crystal & system & method & remark & harmonic wavenumber of the O–H stretching mode [1/cm] & O–H distance [Å] & Bader net charge on hydrogen [e] \\
\hline
H interstitial in amorphous In-Ga-Zn-O (In:Ga:Zn = 1:1:4) & OH species in charge state +1, O–Ga bond length 1.90 Å, O–Zn bond length 2.04 Å, nonbonded H···O 1.89 Å to the next O & DFT-r2SCAN & a learned potential made the glass; this method's wavenumbers just missed their lab check & 3441 & 0.981 & 0.61 \\